Calculated properties

Q: What does DFT-HSE06 give for Sc2Ti2MoAl3 in F222?
A: The ΔH$_{mix}$ relative to Sc$_4$MoAl$_3$ (I4/mmm) and Ti$_4$MoAl$_3$ (I4/mmm) is 17.15 meV atom⁻¹.